First-principles data

Crystal & System & Method & Remark & Common logarithm of the rate coefficient in s⁻¹ for reaction from the adsorbed state at T = 300 °C & Common logarithm of the rate coefficient in s⁻¹ for reaction from the adsorbed state at T = 400 °C \\
\hline
(101)-oriented alpha-cristobalite SiO$_2$ with a silanol number of 4.9 OH/nm2 (all single silanols) & reaction O-SiHCl2* + H2O → O-SiCl2(OH)* + H2 (co-reactant's ligand exchange; following O-H* + SiHCl3 → O-SiHCl2* + HCl; the grafted Si is bonded to one O of the surface), in-plane supercell area of 1.63 nm² & transition-state theory on r2SCAN+rVV10 & this method missed its lab check on barriers & 1.3 & 2.7 \\